Computed values

r2SCAN+rVV10 run on La_Hf at the 180° domain wall on (010) in polar orthorhombic Hf0.5Zr0.5O2 (space group Pca2_1), with the tetragonal pattern kept and the polar layers in register, cations ordered in planes that alternate along c, at -2% biaxial strain across the polar axis, charge -1, defect at (0, 0, 0) of the non-polar parent's cell, one defect per 53 Å² of wall finished: shortest lanthanum bond at the most stable domain-wall position = 2.28 Å, La Bader charge at the energetically favoured wall site = 2.13 e, shortest bond length of La in the energetically favored domain = 2.21 Å, Bader atomic charge of La in the domain where it is most stable = 2.13 e